First-principles data

LiGe2O3(OH)3 (Cm) by r²SCAN+rVV10 => wavenumber of the strongest IR band 2449 cm⁻¹, maximum IR mode intensity 7574 km/mol per formula unit, summed intensity of all IR-active modes per unit volume 210.75 km/mol per Å³, fraction of the total IR intensity in the strongest line 36 %, highest zone-centre vibrational wavenumber excluding the longitudinal-optical (LO) shift 2549 cm⁻¹
BaIN<sub>3</sub> (P4/nmm) by DFT-r2SCAN => wavenumber of the strongest IR band 2212 cm⁻¹, maximum IR mode intensity 2008 km/mol per formula unit, summed intensity of all IR-active modes per unit volume 19.97 km/mol per Å³, fraction of the total IR intensity in the strongest line 83 %
C<sub>2</sub>CoNaO<sub>6</sub> (R-3) by DFT-PBEsol => wavenumber of the strongest IR band 1361 cm⁻¹, maximum IR mode intensity 8105 km/mol per formula unit, summed intensity of all IR-active modes per unit volume 95.49 km/mol per Å³, fraction of the total IR intensity in the strongest line 88 %, highest zone-centre vibrational wavenumber excluding the longitudinal-optical (LO) shift 1416 cm⁻¹
B<sub>2</sub>CsO<sub>6</sub>Ta (Cm) by DFT-r2SCAN => wavenumber of the strongest IR band 1329 cm⁻¹, maximum IR mode intensity 4269 km/mol per formula unit, summed intensity of all IR-active modes per unit volume 100.41 km/mol per Å³, fraction of the total IR intensity in the strongest line 29 %, highest zone-centre vibrational wavenumber excluding the longitudinal-optical (LO) shift 1379 cm⁻¹
vacancy-ordered double perovskite cesium hexabromotellurate(IV) by r²SCAN+rVV10 => wavenumber of the strongest IR band 190 cm⁻¹, maximum IR mode intensity 889 km/mol per formula unit, summed intensity of all IR-active modes per unit volume 3.11 km/mol per Å³, fraction of the total IR intensity in the strongest line 89 %, highest zone-centre vibrational wavenumber excluding the longitudinal-optical (LO) shift 190 cm⁻¹
C<sub>2</sub>O<sub>3</sub>Sc (P-1) by r²SCAN+rVV10 => wavenumber of the strongest IR band 1483 cm⁻¹, maximum IR mode intensity 1892 km/mol per formula unit, summed intensity of all IR-active modes per unit volume 92.72 km/mol per Å³, fraction of the total IR intensity in the strongest line 28 %, highest zone-centre vibrational wavenumber excluding the longitudinal-optical (LO) shift 1833 cm⁻¹
ReAsO6 (R-3) by DFT-r2SCAN => wavenumber of the strongest IR band 717 cm⁻¹, maximum IR mode intensity 4733 km/mol per formula unit, summed intensity of all IR-active modes per unit volume 197.32 km/mol per Å³, highest zone-centre vibrational wavenumber excluding the longitudinal-optical (LO) shift 982 cm⁻¹
calcium niobium oxynitride (CaNbO<sub>2</sub>N) (Cc) by DFT-r2SCAN => wavenumber of the strongest IR band 778 cm⁻¹, maximum IR mode intensity 1541 km/mol per formula unit, summed intensity of all IR-active modes per unit volume 120.80 km/mol per Å³, fraction of the total IR intensity in the strongest line 20 %, highest zone-centre vibrational wavenumber excluding the longitudinal-optical (LO) shift 932 cm⁻¹
BaIn<sub>2</sub>O<sub>4</sub> (Fd-3m) by DFT-PBEsol => wavenumber of the strongest IR band 318 cm⁻¹, maximum IR mode intensity 3396 km/mol per formula unit, summed intensity of all IR-active modes per unit volume 39.06 km/mol per Å³, fraction of the total IR intensity in the strongest line 78 %, highest zone-centre vibrational wavenumber excluding the longitudinal-optical (LO) shift 579 cm⁻¹
selenious anhydride (SeO<sub>2</sub>) (Ama2) by DFT-r2SCAN (remark: with a line 83% as strong at 691 cm⁻¹) => wavenumber of the strongest IR band 493 cm⁻¹